Calculated properties

rhombohedral BaSrTeSe (No. 160), (10-14)-oriented surface, terminated by SrTe over BaSe, from the bulk band edges by r²SCAN+rVV10 => E_vac − E_VBM 4.55 eV
beta-TiPt, (100)-oriented surface, terminated by half a plane of Pt over Ti by r²SCAN => outward displacement of the outermost Pt atoms relative to the slab centre -0.15 Å
monoclinic Rb2Ag4S3 (No. 12), self-localized electron by r²SCAN (remark: no self-trapped carrier was found) => energy gain upon self-trapping 0.00 eV
tetragonal UNi2As2 (No. 129), As/Ni site exchange, charge: 0 by r²SCAN => formation energy of a close antisite pair 2.24 eV
MgSnSb2 (I-42d), Sn on Sb's site by r²SCAN+rVV10 with HSE06 band edges => luminescence band width at 300 K for capture of an electron by the defect with charge 0 0.20 eV
wurtzite gallium(III) nitride, gallium vacancy paired with sulfur at the nitrogen position by HSE (remark: S_N–v_Ga can rearrange into a lower defect) => association energy (energy released on pairing) for (S_N-V_Ga)^{•} formed from S_N^{•} + V_Ga^{×} 1.99 eV, association energy (energy released on pairing) for (S_N-V_Ga)^{×} formed from S_N^{•} + V_Ga′ 2.29 eV, association energy (energy released on pairing) for (S_N-V_Ga)′ formed from S_N^{•} + V_Ga′′ 2.61 eV, association energy (energy released on pairing) for (S_N-V_Ga)′′ formed from S_N^{•} + V_Ga′′′ 2.94 eV
orthorhombic Sr5CaAl2O8F2 (No. 42), calcium vacancy by HSE => transition level (+/−) above Ev 0.62 eV, transition level (+/−) below Ec 5.37 eV, double acceptor level (−/2−) above Ev 0.84 eV, double acceptor level (−/2−) below Ec 5.16 eV
GdV0.75Ga0.25O3 (No. 62), randomly mixed alloy by r²SCAN+U => mixing energy 1.5 meV/atom, interaction parameter Ω 0.039 eV per shared site, net spin magnetic moment per atom 1.10 μ_B/atom, density 7.56 g/cm³, deviation from Vegard's law, (V − V_Vegard)/V_Vegard 0.0 %
cubic Nb6RhPd (No. 200), (100)-oriented surface, terminated by Nb2Pd over Nb by r²SCAN => vacuum work function 4.26 eV
Mg5(BO3)3F (Pnma), F on O's site, site 8d at 0.01 0.14 0.81 by r²SCAN with HSE06 band edges => ZPL position for hole capture by a center of charge -1 4.65 eV, relaxation energy for hole capture in charge state -1 1.98 eV, average vibrational quantum for hole capture by a center of charge -1 114 meV, lower bound on the Huang–Rhys factor S for hole capture in charge state -1 17.4, classical hole capture barrier from the configuration coordinate diagram (initial charge -1) 0.90 eV, vertical emission energy for radiative hole capture by the -1 state 2.67 eV
orthorhombic niobium subcarbide (No. 60), (001)-oriented surface, terminated by Nb over C by r²SCAN => vacuum work function 3.33 eV
trigonal yttrium(III) chloride (No. 163) by r²SCAN+rVV10 => exfoliation energy 9.2 meV/Å^2, exfoliation energy 47 meV/atom, ionisation energy I of the free-standing layer 8.74 eV, electron affinity of an isolated layer 3.19 eV, out-of-plane distance between a layer's outermost nuclei 2.95 Å
monoclinic Na2Cu2ZrS4 (No. 12), (20-1)-oriented surface, terminated by Cu over Na, from the bulk band edges by r²SCAN => electron affinity χ 3.88 eV
YAgTe2 (P-421m), Y vacancy by r²SCAN+rVV10 with HSE06 band edges => unpaired electron count at charge -2 1, unpaired electron count at charge -3 0.00
orthorhombic hafnia (No. 29), oxygen vacancy paired with strontium at the hafnium position by HSE (remark: the host may rearrange around Sr_Hf–v_O(+2)) => net magnetic moment of the defect with charge +2 0 Bohr magnetons
La5RuSn2 (Pbam), (110) surface, ending in Sn over half a plane of La and Sn by r²SCAN => vacuum work function 3.28 eV
orthorhombic potassium germanyl phosphate (No. 33), gallium at the germanium position, 4a (0.13, 0.5, 0.56) by r²SCAN with HSE06 band edges => zero-phonon line energy E_ZPL for capture of an electron by the defect with charge 0 4.14 eV, lattice reorganization energy λ (e⁻ capture, initial q = 0) 1.07 eV, average phonon energy for electron capture in charge state 0 74 meV, S (Huang–Rhys, lower bound) for e⁻ capture at q = 0 14.4, classical activation energy for non-radiative electron capture by a centre of charge 0 2.20 eV, PL peak position for radiative electron capture by the 0 charge state 3.07 eV
sapphire (aluminum oxide), interstitial copper paired with gallium at the aluminum position by HSE (remark: shallow levels aren't counted) => highest charge state in which the defect is stable 3 e
tetragonal U2Co2Al (No. 127), (201)-oriented surface, terminated by Co over U by r²SCAN => outward displacement of the outermost Co atoms relative to the slab centre -0.64 Å
orthorhombic BaGa2Sb2 (No. 62), (100)-oriented surface, terminated by Ga over Ba, from the bulk band edges by HSE => E_vac − E_VBM 3.56 eV
monoclinic ZrO2 (P21/c), Sc on Zr's site next to Si on Zr's site by r²SCAN (remark: some electrons of Sc_Zr–Si_Zr(-2) may be the host's own; some electrons of Sc_Zr–Si_Zr(-3) may be the host's own) => triple acceptor level (2−/3−) above Ev 4.44 eV
CsCl-type HfRh, (111)-oriented surface, terminated by half a plane of Hf over Rh by r²SCAN => outward displacement of the outermost Hf atoms relative to the slab centre -0.22 Å
AgGa0.1In0.9O2 (No. 166), randomly mixed alloy by r²SCAN => formation energy from the elements -1.25 eV per atom
Nb2PdSe2S4 (C2/m), (20-1) surface, ending in S over Se by r²SCAN+rVV10 => outward displacement of the outermost S atoms relative to the slab centre 0.02 Å
BaThBr6 (Pmma), Se on Br's site, site 4i at 0.07 0 0.86 by r²SCAN+rVV10 with HSE06 band edges => transition level (3+/+) above Ev 0.35 eV, transition level (3+/+) below Ec 3.65 eV, donor level (+/0) above Ev 1.24 eV, donor level (+/0) below Ec 2.75 eV, acceptor level (0/−) above Ev 1.65 eV, acceptor level (0/−) below Ec 2.34 eV
molysite (iron(III) chloride) (No. 148), (0001)-oriented surface, terminated by 3 Cl over 2 Fe by r²SCAN+U+rVV10 => outward displacement of the outermost Cl atoms relative to the slab centre 0.01 Å
monoclinic Mg5CdO6 (No. 12), (131)-oriented surface, terminated by O over Mg5CdO4 by r²SCAN => empty surface state depth below EC 0.60 eV, mean in-plane tensile surface stress 3.5 N/m
monoclinic barium triflate (No. 15) by HSE => computed electronic band gap of a single layer 8.36 eV
Li8N2Se (I41md), Ce on Li's site, site 4a at 0 0 0.42 by r²SCAN with HSE06 band edges => triple donor level (3+/2+) above Ev 1.44 eV, triple donor level (3+/2+) below Ec 1.57 eV, double donor level (2+/+) above Ev 2.69 eV, double donor level (2+/+) below Ec 0.31 eV, donor level (+/0) above Ev 2.86 eV, donor level (+/0) below Ec 0.14 eV
rhombohedral magnesium cyanamide (No. 166), copper at the magnesium position by r²SCAN with HSE06 band edges => luminescence band width at 300 K for capture of an electron by the defect with charge 0 0.65 eV
CdTeSe (88.6% Se) (No. 216), randomly mixed alloy by r²SCAN+rVV10 => formation energy from the elements -0.70 eV per atom
monoclinic Gd3Y13O24 (No. 5), (001)-oriented surface, terminated by Gd3YO6 over YO2, from the bulk band edges by r²SCAN => electron affinity χ 0.45 eV